First-principles data

- luzonite Ga3AlAs4 (P-43m), Ti on Al's site, an ordered alloy: HSE06 hybrid DFT nearest-neighbour distance dNN of Ti (neighbour: As), charge +1 2.47 Å, off-center distance of the Ti dopant, charge state +1 0.02 Å, nearest-neighbour distance dNN of Ti (neighbour: As), charge -1 2.54 Å, off-center distance of the Ti dopant, charge state -1 0.01 Å
- cubic Al8SbAs7 (F-43m), titanium atom occupying an aluminum lattice site (TiAl), ordered alloy, 16e site, 4 As neighbours at a mean 2.48 Å: DD-RSH-CAM nearest-neighbour distance dNN of Ti (neighbour: As), charge +1 2.49 Å, off-center distance of the Ti dopant, charge state +1 0.04 Å, nearest-neighbour distance dNN of Ti (neighbour: As), charge 0 2.55 Å, off-center distance of the Ti dopant, charge state 0 0.03 Å, nearest-neighbour distance dNN of Ti (neighbour: As), charge -1 2.60 Å, off-center distance of the Ti dopant, charge state -1 0.01 Å